Sr2ZrSnO6 (strontium zirconium tin oxide) (P4/m), -1% isotropic strain within the (001) plane by DFT (PBE) => theoretical VBM–CBM gap 3.43 eV